cubic K3SbS4 [I-43m] | DFT-LDA (remark: doubtful: it includes the strain energy of another functional's geometry) | formation energy: -1.03 eV per atom
hexagonal Rb5AgSe3 [P-62m] | PET-OMat-S (machine-learned potential) | formation energy: -0.85 eV per atom
trigonal ZrTiSi2O8 [P321], ordering with P321 symmetry, 0% of pairs unlike | MACE-MPA-0 (machine-learned potential) | formation energy: -3.05 eV per atom
orthorhombic Sm6Co2In [Immm] | DFT (PBE) | formation energy: -0.21 eV per atom
In3Ga3Al2Sb8 [P3m1] | PET-OMat-S (machine-learned potential) | formation energy: -0.11 eV per atom
W3MoS8 [P-6m2] | DFT-LDA (remark: doubtful: it includes the strain energy of another functional's geometry) | formation energy: -1.03 eV per atom
SrTaSn2Si2 [Amm2] | DFT (PBEsol) | formation energy: 0.16 eV per atom
alpha2-Ti3Al | r2SCAN meta-GGA | formation energy: -0.31 eV per atom [lab value: formation enthalpy = -101.2 kJ/mol (from fcc Al and alpha-Ti)]
trigonal TaSnSe4 [P-3m1] | DFT (PBE) (remark: doubtful: it includes the strain energy of another functional's geometry) | formation energy: -0.50 eV per atom
orthorhombic Pt3Mg3ZnSn [Pmm2] | DFT-LDA | formation energy: -0.45 eV per atom
hexagonal ScZn3C2 [P6/mmm] | r2SCAN+rVV10 | formation energy: 0.62 eV per atom
HfWTi2O8 [Pmm2] | DFT (PBEsol) | formation energy: -2.77 eV per atom
hexagonal MoSeTe [P-6m2] | DFT (PBE) (remark: doubtful: it includes the strain energy of another functional's geometry) | formation energy: -0.43 eV per atom
tetragonal SiSn [I-4m2] | LAK | formation energy: 0.70 eV per atom
trigonal Ga2NAs [P3m1] | MACE-MPA-0+D3(BJ) (machine-learned potential) | formation energy: -0.18 eV per atom
Sc2InAl3N6 [Amm2] | DFT-LDA (remark: doubtful: it includes the strain energy of another functional's geometry) | formation energy: -1.38 eV per atom
orthorhombic MnFe2Pt2Ni7 [Pmm2] | DFT (PBEsol) (remark: doubtful: it includes the strain energy of another functional's geometry) | formation energy: -0.12 eV per atom
tetragonal In2GaN3 [I-4m2] | PET-MAD-S 1.6 (machine-learned potential) | formation energy: -0.26 eV per atom
cubic CuS [F-43m] | r2SCAN+D3(BJ) | formation energy: -0.31 eV per atom [lab value: CuS (covellite, P63/mmc): formation enthalpy = -53.1 kJ/mol (298.15 K)]
tetragonal Pb2ZnSSe2 [I-4m2] | r2SCAN meta-GGA | formation energy: -0.51 eV per atom
PbCaTiSnO6 [F-43m] | rSCAN (remark: doubtful: it includes the strain energy of another functional's geometry) | formation energy: -2.51 eV per atom
hexagonal ScAl2P3 [P-6m2] | r2SCAN meta-GGA (remark: doubtful: it includes the strain energy of another functional's geometry) | formation energy: -0.77 eV per atom
orthorhombic NaLaHf2O6 [Pmm2] | DFT-LDA (remark: doubtful: it includes the strain energy of another functional's geometry) | formation energy: -3.54 eV per atom
rhombohedral Co2Cu3 [R-3m] | DFT (PBEsol) | formation energy: 0.12 eV per atom